Relaxed structures from a DFT study of Sb on Ge's site in GeO2 (P42/mnm)

They can include metastable forms and reference structures, such as a clean host or a free molecule. Learned potentials proposed many of the starting structures, and made any amorphous part.

A periodic cell (Ge47O96Sb, charge +1), relaxed in HSE06:
144
Lattice="0 8.8155 8.5845 8.8155 0 -8.5845 0 8.8155 -8.5845" pbc="T T T"
O 7.462 7.469 -14.311
Ge 8.814 8.815 -14.306
O 5.26 7.963 -12.878
O 7.963 9.673 -12.875
Ge 6.614 11.023 -12.864
O 7.457 7.471 -11.451
Ge 4.407 8.816 -11.456
O 5.756 10.164 -11.441
O 7.464 11.873 -11.435
O 7.942 5.281 -10.087
Ge 6.576 6.646 -10.026
O 5.254 7.968 -10.014
O 3.559 9.663 -10.014
O 7.96 9.661 -10.012
Ge 6.609 11.018 -10.011
O 5.252 12.369 -10.012
O 7.959 14.079 -10.005
O 7.432 3.025 -8.584
O 5.779 5.747 -8.584
O 7.475 7.443 -8.584
O 3.061 7.47 -8.584
Ge 4.407 8.816 -8.584
O 5.753 10.161 -8.584
O 7.461 11.87 -8.584
O 7.957 0.861 -7.152
O 5.268 3.55 -7.152
O 3.562 5.263 -7.156
Ge 2.205 6.613 -7.157
O 0.854 7.971 -7.156
O 5.254 7.968 -7.154
O 3.559 9.663 -7.154
O 7.96 9.661 -7.156
Ge 6.609 11.018 -7.157
O 5.252 12.369 -7.156
O 7.959 14.079 -7.163
Ge 6.608 15.43 -7.155
Ge 6.58 2.174 -7.129
O 7.942 5.281 -7.082
Ge 6.576 6.646 -7.142
Ge 2.238 10.985 -7.142
O 5.752 1.345 -5.706
O 3.06 3.055 -5.726
O 7.464 3.057 -5.717
Ge 4.406 4.407 -5.721
O 1.35 5.759 -5.733
O 5.751 5.765 -5.717
O 3.058 7.467 -5.727
O 7.457 7.471 -5.717
Ge 4.407 8.816 -5.712
O 1.357 10.16 -5.717
O 5.756 10.164 -5.727
O 3.063 11.866 -5.717
O 7.464 11.873 -5.733
Ge 4.408 13.224 -5.721
O 5.754 14.576 -5.726
O 3.554 0.853 -4.293
O 5.264 3.557 -4.291
O 3.55 5.259 -4.293
O 7.958 5.265 -4.263
Ge 2.2 6.608 -4.304
Ge 6.604 6.618 -4.284
O 0.851 7.958 -4.293
O 5.26 7.963 -4.29
O 3.554 9.668 -4.29
O 7.963 9.673 -4.293
Ge 2.209 11.013 -4.284
Ge 6.614 11.023 -4.304
O 0.856 12.367 -4.263
O 5.264 12.372 -4.293
O 3.55 14.075 -4.291
O 7.958 14.08 -4.321
Ge 2.2 15.424 -4.279
Ge 6.604 15.434 -4.299
O 3.063 3.05 -2.866
Ge -0.001 4.408 -2.935
Ge 4.408 4.408 -2.862
O 1.35 5.759 -2.867
O 5.754 5.761 -2.857
O 3.062 7.47 -2.877
O 7.462 7.469 -2.857
Ge 0 8.816 -2.862
Ge 4.407 8.816 -2.861
Ge 8.814 8.815 -2.862
O 1.352 10.162 -2.857
O 5.752 10.161 -2.877
O 3.06 11.87 -2.857
O 7.464 11.873 -2.867
Ge 4.406 13.223 -2.862
O 1.35 14.574 -2.85
O 5.751 14.581 -2.866
O 3.058 16.282 -2.857
Ge -0.001 13.223 -2.833
O 0.872 3.535 -1.502
Ge 2.233 6.642 -1.454
Ge 6.58 10.989 -1.454
Ge 2.238 2.169 -1.442
O 3.546 5.266 -1.432
Ge 6.608 6.615 -1.429
O 0.857 7.955 -1.432
O 5.259 7.964 -1.432
O 3.555 9.668 -1.432
O 7.957 9.676 -1.432
Ge 2.206 11.017 -1.429
O 0.855 12.368 -1.421
O 5.268 12.365 -1.432
O 3.562 14.078 -1.428
Ge 2.205 15.429 -1.426
O 0.854 16.786 -1.428
O 1.338 1.373 0
O 3.035 3.069 0
Sb -0.001 4.408 0
Ge 4.409 4.414 0
O 1.382 5.791 0
O 5.752 5.763 0
O 3.063 7.472 0
O 7.46 7.47 0
Ge 0.005 8.818 0
Ge 4.407 8.816 0
Ge 8.808 8.813 0
O 1.354 10.161 0
O 5.751 10.159 0
O 3.062 11.868 0
Ge -0.001 13.223 0
Ge 4.404 13.217 0
O 1.353 14.577 0
O 3.546 5.266 1.433
O 0.857 7.955 1.433
O 5.259 7.964 1.433
O 3.555 9.668 1.433
Ge 2.206 11.017 1.43
O 0.855 12.368 1.422
O 0.872 3.535 1.503
Ge 2.233 6.642 1.455
Ge -0.001 13.223 2.834
Ge -0.001 4.408 2.936
O 1.35 5.759 2.868
O 3.062 7.47 2.878
Ge 0 8.816 2.863
Ge 4.407 8.816 2.862
O 1.352 10.162 2.858
O 0.851 7.958 4.294
Ge 2.21 11.013 4.285
O 0.856 12.367 4.264
O 1.357 10.16 5.718

A periodic cell (Ge47O96Sb, charge +1), relaxed in DD-r2SCAN (24.9% exact exchange):
144
Lattice="0 8.7384 8.5328 8.7384 0 -8.5328 0 8.7384 -8.5328" pbc="T T T"
O 7.4 7.406 -14.224
O 5.217 7.891 -12.799
O 7.891 9.591 -12.797
Ge 6.557 10.926 -12.786
O 7.395 7.409 -11.381
Ge 4.369 8.739 -11.386
O 5.703 10.073 -11.372
O 7.402 11.772 -11.365
O 7.87 5.237 -10.025
Ge 6.521 6.587 -9.966
O 5.212 7.896 -9.953
O 3.526 9.581 -9.953
O 7.888 9.579 -9.951
O 5.209 12.258 -9.951
Ge 6.552 10.922 -9.95
O 7.887 13.959 -9.944
O 7.368 2.999 -8.532
O 5.727 5.694 -8.532
O 3.037 7.407 -8.532
O 7.414 7.38 -8.532
Ge 4.369 8.739 -8.532
O 5.7 10.07 -8.532
O 7.399 11.769 -8.532
O 7.885 0.856 -7.108
Ge 6.522 2.154 -7.086
O 5.224 3.516 -7.108
O 3.529 5.22 -7.112
Ge 2.186 6.556 -7.114
Ge 6.521 6.587 -7.098
O 0.85 7.898 -7.112
O 5.212 7.896 -7.111
O 3.526 9.581 -7.111
O 7.888 9.579 -7.112
Ge 2.217 10.89 -7.098
Ge 6.552 10.922 -7.114
O 5.209 12.258 -7.112
O 7.887 13.959 -7.119
Ge 6.551 15.295 -7.111
O 7.87 5.237 -7.038
O 5.7 1.331 -5.671
O 3.037 3.031 -5.691
O 7.402 3.033 -5.682
Ge 4.368 4.369 -5.686
O 1.336 5.706 -5.698
O 5.699 5.712 -5.682
O 3.035 7.404 -5.692
O 7.395 7.409 -5.682
Ge -0.001 8.738 -5.686
Ge 4.369 8.739 -5.677
O 1.342 10.068 -5.682
O 5.703 10.073 -5.692
O 3.039 11.765 -5.682
O 7.402 11.772 -5.698
Ge 4.37 13.108 -5.686
O 5.701 14.446 -5.691
O 3.521 0.848 -4.267
O 5.221 3.523 -4.264
O 3.516 5.216 -4.266
Ge 2.181 6.551 -4.278
Ge 6.547 6.56 -4.258
O 0.846 7.886 -4.266
O 5.217 7.891 -4.264
O 3.521 9.586 -4.264
O 7.891 9.591 -4.266
Ge 2.19 10.917 -4.258
Ge 6.557 10.926 -4.278
O 5.221 12.261 -4.266
O 3.516 13.954 -4.264
O 7.886 13.96 -4.294
Ge 2.181 15.289 -4.253
Ge 6.547 15.299 -4.273
O 7.886 5.221 -4.237
O 0.852 12.256 -4.237
Ge 0 4.369 -2.917
O 3.038 7.408 -2.859
O 5.7 10.069 -2.859
O 3.039 3.027 -2.849
Ge 4.37 4.37 -2.845
O 1.336 5.706 -2.849
O 5.701 5.708 -2.84
O 7.4 7.406 -2.84
Ge 0 8.739 -2.845
Ge 4.369 8.739 -2.844
O 1.338 10.071 -2.84
O 3.037 11.77 -2.84
O 7.402 11.771 -2.849
Ge 0 13.108 -2.815
Ge 4.368 13.108 -2.845
O 1.336 14.444 -2.833
O 5.699 14.451 -2.849
O 3.035 16.143 -2.839
O 0.867 3.502 -1.493
Ge 2.217 2.152 -1.433
O 3.513 5.222 -1.423
Ge 2.215 6.585 -1.445
Ge 6.551 6.557 -1.42
O 0.853 7.883 -1.423
O 5.216 7.892 -1.423
O 3.522 9.586 -1.423
O 7.885 9.594 -1.423
Ge 2.187 10.92 -1.42
Ge 6.522 10.892 -1.445
O 0.851 12.257 -1.412
O 5.224 12.255 -1.423
O 3.529 13.958 -1.418
Ge 2.186 15.294 -1.417
O 0.85 16.637 -1.418
O 1.324 1.359 0.001
O 3.011 3.045 0.001
Sb 0 4.369 0.001
Ge 4.371 4.375 0.001
O 1.37 5.739 0.001
O 5.7 5.71 0.001
O 3.041 7.41 0.001
O 7.397 7.408 0.001
Ge 0.005 8.741 0.001
Ge 4.369 8.739 0.001
Ge 8.732 8.736 0.001
O 1.34 10.069 0.001
O 5.697 10.067 0.001
O 3.038 11.767 0.001
Ge 0 13.108 0.001
Ge 4.367 13.102 0.001
O 1.339 14.447 0.001
O 3.513 5.222 1.425
Ge 2.215 6.585 1.447
O 0.853 7.883 1.425
O 5.216 7.892 1.425
O 3.522 9.586 1.425
Ge 2.187 10.92 1.422
O 0.851 12.257 1.414
O 0.867 3.502 1.495
Ge 0 8.739 2.847
Ge 4.369 8.739 2.846
O 1.338 10.071 2.842
Ge 0 13.108 2.817
Ge 0 4.369 2.919
O 1.336 5.706 2.851
O 3.038 7.408 2.861
O 0.852 12.256 4.239
O 0.846 7.886 4.268
Ge 2.19 10.917 4.26
Ge -0.001 8.738 5.688
O 1.342 10.068 5.684
